Simulation summary

crystal & system & theory & remark & result \\
\hline
SiMe3(OMe) adsorbed on β-Si3N4(0001) with 6.0 NH2 and 6.0 NH per nm² & coverage 0.67 per nm², intact & CCSD(T)-corrected RPA+rSE//r²SCAN+rVV10 & not checked against measurements & adsorption energy, negative when adsorption is favourable -0.42 eV \\
otherwise H-passivated Si(001)-2×1 surface & reaction SiH2Cl2(g) → SiH2Cl* + Cl* (dissociative adsorption; SiH2Cl goes to the P atom and Cl to the Si atom) at the two atoms of one dimer (bare Si and bare P), 2.36 nm² cell & HSE06-D3(BJ)//r²SCAN+rVV10 & not checked against measurements; its electronic state is in doubt & product energy referenced to the separated reactants -0.96 eV \\
cyclo[CH₂CH₂CHCHCH]/IrSi(011), Si-terminated (axes b < a < c) & - & optB88-vdW//rev-vdW-DF2 & the same calculation in rev-vdW-DF2 missed its lab check & ΔE_form (ref. CH₄(g) and H₂(g)) 3.76 eV \\
the gas-phase reaction BiH2(iPr) → BiH3 + propene & - & ωB97M-V & not checked against measurements & enthalpy of activation, ΔH‡, at T = 298 K for one step 224.9 kJ/mol; Δ‡G (one step, 298 K, 1 bar) 223 kJ/mol; Δ‡G (one step, 500 K, 1 bar) 222 kJ/mol; Δ‡G (one step, 700 K, 1 bar) 221 kJ/mol; one-step entropy change on activation at 298 K and 1 bar 6 J/(mol K) \\
gaseous AlCl(OMe) & name: chloro(methoxo)aluminium & ωB97X-D3(BJ) & - & zero-point energy 1.188 eV; min. harmonic vib. freq. 84 cm^-1; highest harmonic vibrational frequency 3116 cm^-1 \\
amorphous InGaZnO4 of low density (4.75 g/cm³) & In atom (bonded to 5 O; 2.80 Å from the defect) at interstitial H (charge +1; as a hydroxyl; nearest metals Ga at 2.6 Å, In at 2.8 Å, Ga at 2.9 Å, Zn at 3.0 Å and Zn at 3.4 Å) & DFT (r2SCAN) & not checked against measurements; a learned potential made the glass; without the cell's charged background, about 0.2 eV higher per unit of positive charge; with the core hole its sign may differ & initial-state indium 1s core-electron binding energy minus its mean value in the film without defects 0.01 eV; initial-state In 1s core-level shift (CLS) from the same atom's binding energy in the pristine structure 0.40 eV \\
In-Ga-Zn oxide (amorphous, 3:2:1 metal atomic ratio) & O atom (bonded to 2 In and 1 Ga; 3.44 Å from the defect) at interstitial H (charge -1; as a hydroxyl; nearest metals In at 2.6 Å, In at 2.7 Å, In at 2.9 Å, In at 2.9 Å and Ga at 3.2 Å) & LAK on r²SCAN geometries & such values missed their lab check; a learned potential made the glass; it may ionize in a larger cell; metals trap two of the electrons, and in HSE06 such forms are almost never as stable as charge +1 & C_Q(¹⁷O) 4.43 MHz \\
non-crystalline Al₂O₃ with 7.2 surface OH groups per square nanometer & reaction O-[C4H12NSi]* + Mo(NMe2)4 → O-Mo(NMe2)3* + [C4H12NSi]NMe2 (Mo(NMe2)4 = tetrakis(dimethylamido)molybdenum) at a full inhibitor layer of bis(dimethylamino)dimethylsilane (bound by SiMe2(NMe2)2 + H* → SiC4H12N* + C2H7N; 1.8 per nm²), 1.11 nm² cell, gas at 10 Pa & transition-state theory on optB88-vdW//r²SCAN+rVV10 & not checked against measurements; an unconfirmed saddle; its electronic state is in doubt; one patch of a glass that a learned potential made; the slab has a lower form; with estimated vibrations & log k (base 10, k in s⁻¹) for the surface reaction from the adsorbed state at 250 °C -14.7 \\